Task: estimate the hybrid DFT (HSE06) result for GaHg2NaO4 (space group I-42m).
Answer: calculated energy gap 1.23 eV

Task: estimate the DFT (LDA) result for Ti3GeN2 (space group P63/mmc).
Answer: electronic DOS in a window of about ±0.4 eV centered on the Fermi energy 0.462 states/eV per atom

Q: What does PET-OMat-S (machine-learned potential) give for NbFePb2O6 (space group Fm-3m) (+1.6% strain applied along the [110] axis) (remark: not the ground state)?
A: The energy relative to the unstrained structure is 1.702 meV/atom and the axial stress under uniaxial loading (tensile positive) is 2.939 GPa.

Task: estimate the SG4 result for B2AsSb (space group R3m).
Answer: bulk modulus K 123 GPa

Q: What does MACE-MPA-0 (machine-learned potential) give for RuCaBa2Se6 (space group I4/m)?
A: The Hill-averaged shear modulus GH is 19.33 GPa, the Hill-averaged Young's modulus is 51.16 GPa, the single-crystal elastic constant C11 is 79.36 GPa, the single-crystal elastic constant C12 is 49.23 GPa, the single-crystal elastic constant C13 is 22.96 GPa and the single-crystal elastic constant C33 is 86.60 GPa.

Q: What does HSE06+D3 give for C2H6Cl5SeTa (space group Cmc21) (1 GPa) (remark: doubtful)?
A: The effective mass of electrons is 4.19 m_e.

Q: What does DFT (r2SCAN) give for Cu3NiPt4 (space group P4/mmm) (+3% strain applied along the [100] axis)?
A: The electronic DOS in a window of about ±0.2 eV centered on the Fermi energy is 0.633 states/eV per atom, the degree of spin polarisation around EF is -31.38 %, the maximum local spin moment is 1.129 μ_B, the energy relative to the unstrained structure is 5.090 meV/atom and the axial stress under uniaxial loading (tensile positive) is 4.392 GPa.

Q: What does DFT (r2SCAN) give for Ir8Mg (space group I4/mmm)?
A: The V/N is 14.4 Å^3/atom.

Task: estimate the MACE-MPA-0 (machine-learned potential) result for TiZrSc6O2 (space group Cm).
Answer: lowest Γ-point phonon frequency excluding acoustic modes (imaginary reported as negative) 113.6 cm^-1

Task: estimate the HSE06+D3(BJ) result for S (space group P21/c) (+1% biaxial strain in the (010) plane).
Answer: calculated Eg (direct) 3.396 eV

Q: What does vdW-DF-C09 give for 2H-CuAlO2 (space group P63/mmc) (+1.6% uniaxial strain along [11-20])?
A: The effective mass of electrons is 0.66 m_e.

Task: estimate the DFT-PBEsol result for Ru2Cr2Ti2ZrHf (space group P-4m2).
Answer: electronic DOS in a window of about ±0.2 eV centered on the Fermi energy 1.011 states/eV per atom, degree of spin polarisation around EF -58.68 %, Hill-averaged shear modulus GH 73.69 GPa, Hill-averaged Young's modulus 193.4 GPa, single-crystal elastic constant C11 266.5 GPa and single-crystal elastic constant C12 142.6 GPa

Q: What does DFT (LDA) give for SnPbS2 (space group Amm2) (ε_biax = +0.5% in the (001) plane)?
A: The energy relative to the unstrained structure is 0.490 meV/atom and the mean in-plane stress σ∥ (positive = tensile) is 0.716 GPa.

Task: estimate the DFT-PBEsol result for NiCoFe2Mn (space group P4mm) (remark: doubtful).
Answer: a 2.462 Å, c-axis lattice parameter 17.53 Å, ρ_calc 8.884 g/cc and avg. NN distance rNN 2.455 Å

Q: What does PET-OMat-S (machine-learned potential) give for Pd2Ir3 (space group I4/mmm)?
A: The bulk modulus K is 256 GPa.

Q: What does hybrid DFT (HSE06) give for MnRhCl6 (space group C2) (spins up-up-down)?
A: The maximum local spin moment is 3.909 μ_B and the energy relative to the solution from a ferromagnetic initial guess is 0.552 meV per Mn atom.